Crystal & Space group & Case & Theory & Remark & Result \\
\hline
gas-phase DEA reaction OsO$_{2}$F + e⁻ → OsOF + O⁻ & - & - & r²SCAN-D4//ωB97X-D3(BJ) & not checked against measurements & thermochemical threshold at 0 K 5.30 eV \\
abstraction reaction TaF$_{5}$ + CH$_{3}$ → TaF$_{4}$ + CH$_{3}$F in the gas phase & - & - & PW6B95-D3(BJ)//ωB97X-D3(BJ) & the same calculation in ωB97M-V missed its lab check on activation energies; strong spin-orbit coupling is left out & doublet TS enthalpy relative to isolated reactants (T = 298 K) 127.7 kJ mol⁻¹ \\
bilayer of α-In2Se3 (fourfold side down) on α-In2Se3 (fourfold side up) in AcBbA AbBcA stacking & - & under a normal load of 2 GPa, stacking sequence read from the bottom, uppercase = anion & rev-vdW-DF2 & not checked against measurements; a layer's own planes slip at some shifts, so it may keep its form only by symmetry; sensitive to the choice of valence shells & energy (enthalpy) relative to AcBbA BcCaB stacking 229.80 meV per unit cell; interlayer distance between facing atomic planes 3.492 Å \\
CCHCHC(a) → CHCHC(a) + C(a) on the ruthenium (10-11) surface & - & - & rev-vdW-DF2 & this method missed its lab check & transition-state energy relative to the adsorbed reactant 1.40 eV \\
interstitial H at the coincidence interface of RuAl(110) with Ta-terminated WC-type TaN(0001) & - & one solute atom per 1.51 nm², matched at 6:10 surface cells, rotated by 24.7°, TaN strained by 1.6% and -0.5% & DFT (PBEsol) & not checked against measurements; an idealized interface, with no sites tried inside the TaN & most negative segregation energy from an interstitial site in bulk RuAl (negative if segregation is favoured) -0.46 eV \\
a free-standing (111) film of 5 cation layers cut from polar orthorhombic (Pca21) Hf0.5Zr0.5O2 & - & polar axis c, Hf and Zr in alternate planes, bare & r²SCAN+rVV10 & not checked against measurements & average bond length d$_{avg}$ of O coordinated to 2 metal atoms at the surface with positive polarization charge 2.05 Å; mean QTAIM charge of O with 2 nearest-neighbour cations at the polarisation's positive face -1.30 e; average bond length d$_{avg}$ of O coordinated to 3 metal atoms at the surface with positive polarization charge 2.15 Å; mean QTAIM charge of O with 3 nearest-neighbour cations at the polarisation's positive face -1.34 e; average bond length d$_{avg}$ of O coordinated to 4 metal atoms at the surface with positive polarization charge 2.18 Å; mean QTAIM charge of O with 4 nearest-neighbour cations at the polarisation's positive face -1.35 e \\
α-cristobalite SiO2(101) with 4.9 single silanols per nm² & - & band of the rock of CH3 bonded to In (mixed with the motion of the slab's own bonds; 4 modes per cell) at the reacting site after the step O-H* + InMe3 → O-InMe2* + CH4, 1.6 nm² cell & rev-vdW-DF2 & such values missed their lab check in r2SCAN+rVV10; the product may have lower forms; less sure, as it couples to atoms that were held & intensity-weighted ⟨ν̃_harm⟩ 707 cm⁻¹ \\
calcium rhodium germanide CaRh$_{2}$Ge$_{2}$ & I4/mmm & r²SCAN geometry & r²SCAN with spin–orbit coupling & - & mean Fermi velocity v$_{F}$ 7.08 ×10⁵ m/s \\
SiCl3CH3 adsorbed on Si-terminated CoSi2(111) & - & - & rev-vdW-DF2 & - & ΔZPE_ads 0.01 eV; net Bader charge of the adsorbate -0.04 e; work function shift on adsorption at 1 adsorbate per 1.12 nm² 0.05 eV; highest harmonic vibrational frequency of the adsorbate 3036 cm⁻¹ \\
Ga,Nb-codoped polar orthorhombic HfO$_{2}$ (Pca2₁) with 12.5% Ga and 12.5% Nb on the cation sites & - & stress-free, one SQS (Hf$_{24}$Ga$_{4}$Nb$_{4}$O$_{64}$), homogeneous switching, polar layers become spacers and spacers become polar & r²SCAN+rVV10 & - & average displacement of the anions with respect to the cations 0.460 Å; effective anion charge averaged over the switching path -1.94 e \\
monoclinic HfO$_{2}$ & P2$_{1}$/c & Hf self-interstitial, μ$_{tot}$(q = 0) = 0 μB, μ$_{tot}$(q = -1) = 1 μB & DD-r²SCAN & a lower electronic state was found; such values missed their lab check & vertical photoionization energy for electron emission from charge state -1 1.63 eV \\
decomposition of surface-bound SiH$_{2}$I to SiHI* and H* on Ru/Si-terminated CsCl-type RuSi (110) & - & - & rev-vdW-DF2 & this method missed its lab check & transition-state energy relative to the adsorbed reactant 0.79 eV \\
gas-phase dissociative ionization e⁻ + InHEt → InEt⁺ + H + 2 e⁻ & - & - & ωB97M-V//ωB97X-D3(BJ) & not checked against measurements & thermochemical threshold at 0 K 8.43 eV \\
rutile TiO2 with 4 interstitial H and 1 Ti vacancy in 16 formula units & - & space group C2/m, lowest-energy configuration sampled, fully relaxed at zero pressure & r²SCAN+rVV10 & not checked against measurements & d$_{min}$ of H bonds 0.985 Å; CN_eff(H) 1 \\
4H-SiC & P6$_{3}$mc & substitutional Re on the Si site, at the k site of Si, total magnetic moment 1 μ_B for q = +2 and 2 μ_B for q = +1 & DD-r²SCAN & - & mass-weighted displacement ΔQ between charge states +2 and +1 0.58 amu^½ Å; maximum atomic displacement between charge states +2 and +1 0.06 Å \\
gas-phase reaction SiH3(SH) → SiH3 + SH & - & - & PBE0-D3(BJ) & - & Si-L bond length in the reactant (L = leaving ligand, bound through S) 2.139 Å; Σ(Wiberg-Mayer bond orders) to the leaving ligand 1.00; relaxed force constant of the bond that breaks 243 N/m; net Bader charge on the leaving group in the reactant -0.69 e; vertical bond dissociation energy, electronic energy only 372 kJ mol⁻¹ \\